Computed values

According to HSE06, monoclinic Ba<sub>3</sub>Sr<sub>9</sub>Bi<sub>4</sub>I<sub>6</sub>Br<sub>6</sub> [#5] has a calculated E<sub>gap</sub> of 2.06 eV. At the HSE06 level, HgTa2O6 [Pbcn] shows a calculated E<sub>gap</sub> of 4.56 eV. At the HSE06 level, monoclinic Lu<sub>2</sub>O<sub>3</sub> [#12] shows a calculated E<sub>gap</sub> of 5.72 eV. When Lu2O3 (cubic, Ia-3) is measured, the band gap is 5.8 eV. According to r2SCAN, Ag4Mg8ZnAl3Te16 [Pm] has a calculated E<sub>gap</sub> of 0.00 eV. At the HSE06 level, orthorhombic Sc<sub>3</sub>O<sub>4</sub>F [#36] shows a calculated E<sub>gap</sub> of 6.53 eV. At the HSE06+D3 level, triclinic As<sub>15</sub>Te<sub>2</sub>S<sub>16</sub>Br<sub>15</sub> [#1] (without spin polarization) shows a calculated E<sub>gap</sub> of 1.27 eV. According to DD-RSH-CAM with spin-orbit coupling, hexagonal Ca<sub>2</sub>MgTe<sub>3</sub> [#194] has a calculated E<sub>gap</sub> of 2.64 eV. According to HSEsol, triclinic Cs<sub>24</sub>Sn<sub>7</sub>Sb<sub>2</sub>Te<sub>23</sub> [#1] has a calculated E<sub>gap</sub> of 0.54 eV. According to HSE06, K2NaNbF6 [I4/m] has a calculated E<sub>gap</sub> of 2.34 eV. According to HSE06, rhombohedral LaBiMgTiO<sub>6</sub> [#146] has a calculated E<sub>gap</sub> of 4.28 eV. According to TASK, monoclinic La<sub>2</sub>Y<sub>5</sub>Hf<sub>6</sub>N<sub>15</sub> [#12] has a calculated E<sub>gap</sub> of 0.00 eV. According to r2SCAN+U, Ni11V8O32 [P-1] has a calculated E<sub>gap</sub> of 0.20 eV. At the HSE06 level, skutterudite Co2Ge3S3 [R-3] shows a calculated E<sub>gap</sub> of 1.19 eV. At the HSE06 level, tetragonal CuBe<sub>2</sub>AlTe<sub>4</sub> [#121] shows a calculated E<sub>gap</sub> of 2.33 eV. At the r2SCAN level, CaSiN2 [P212121] shows a calculated E<sub>gap</sub> of 3.77 eV. As measured, CaSiN2 (orthorhombic, Pbca) has an optical gap of 4.16 eV (powder, diffuse reflection spectrum). At the HSE06 level, tetragonal Li<sub>2</sub>Mg<sub>3</sub>SnP<sub>4</sub> [#121] shows a calculated E<sub>gap</sub> of 2.30 eV.